| formula | symmetry | theory | shear modulus [GPa] | Young's modulus [GPa] |
|---|---|---|---|---|
| NiBe5O4 | #115 | r2SCAN meta-GGA | 110 | 277 |
| MoNb2TiAs4 | #6 | r2SCAN meta-GGA | 83 | 208 |
| ReCu2Cl6 | #163 | r2SCAN+rVV10 | 8 | 22 |
| Ca2PN3 | #64 | r2SCAN meta-GGA | 77 | 192 |
| RbNiO2 | I-42d | r2SCAN+U | 26 | 69 |
| Al2FeY | #63 | r2SCAN meta-GGA | 51 | 129 |
| Ti4ScLuLi8Te13 | #156 | GGA-PBEsol | 23 | 57 |
| MgGe2As2 | #141 | r2SCAN+rVV10 | 26 | 69 |
| Os2BaO6 | #225 | r2SCAN meta-GGA | 113 | 289 |
| Al4Pt6PdY | #187 | r2SCAN meta-GGA | 60 | 162 |
| Mn2TiScGe2 | #189 | r2SCAN meta-GGA | 66 | 160 |
| MoPt2-type Ni2Cr | - | GGA-PBEsol | 124 | 315 |
| Mn6V2Nb | #69 | r2SCAN meta-GGA | 66 | 161 |
| Co8B | #225 | r2SCAN meta-GGA | 80 | 215 |
| GaSiSbSe | #160 | r2SCAN+rVV10 | 21 | 51 |
| AlCuLa2O6 | #155 | r2SCAN+U | 79 | 208 |